{"formula": "F* on clean TiN(100)", "case": "at an adsorbate coverage of 0.86 per square nanometre", "xc": "vdW-DF2", "closest bonding distance of adsorbate F to surface Ti [Å]": 1.85}